{"formula": "substrate-free HfO2 film with a thickness of 8 cation layers, cut parallel to the (011) plane of the polar Pca21 crystal", "case": "polar axis c, with 4 H2O taken up on each face and 1 × (H⁺ taken off on the positive face and H⁺ added on the negative face) per 37 Å² cell", "xc": "r²SCAN+rVV10", "remark": "not checked against measurements; the bare film is only metastable", "reaction energy ΔE_rxn for H2O uptake (per cell, bare-film reference, negative if downhill) [eV]": -12.087}